First-principles data

Task: estimate the HISS result for an O vacancy with added H near the interface of SiO2 on the polar faces of 4H-SiC (in a-SiO2 0.9 Å from interface 1, the Si-face 4H-SiC(0001)/a-SiO2 interface) (remark: one site in one model; one charge is only metastable; the passivant doesn't stay bonded at the defect; the same calculation in HSE06 missed its lab check).
Answer: thermodynamic charge-state transition energy (+3/+1) measured from the valence band top of 4H-SiC -0.09 eV and thermodynamic charge-state transition energy (+2/+1) measured from the valence band top of 4H-SiC -1.23 eV